First-principles data

InGaZnO₄ (amorphous, quench rate = 3 K/ps), Ga atom (bonded to 4 O; 3.23 Å from the defect) at interstitial H (charge +1; as a hydroxyl; nearest metals Zn at 2.6 Å, Ga at 2.6 Å, Zn at 2.7 Å, In at 2.8 Å and In at 3.2 Å); LAK on r²SCAN geometries (remark: such values missed their lab check; a learned potential made the glass; includes a lasting rearrangement of the glass); nuclear quadrupole coupling constant C_Q of ⁷¹Ga 20.6 MHz